First-principles data

We ran DFT-HSE06 on the point defect Hg_Al in corundum (Al2O3) (charge +1, spin 1, about C3 symmetry, nucleus: Al with 6 O at 1.84 to 1.98 Å, 3.27 Å from the atom with the most spin, mean of 3 alike) (remark: the isotropic part lacks core polarization) and found that its principal ²⁷Al hyperfine value (smallest in size) is -2.72 MHz, its principal ²⁷Al hyperfine value (middle in size) is -3.61 MHz and its principal ²⁷Al hyperfine value (largest in size) is -3.90 MHz.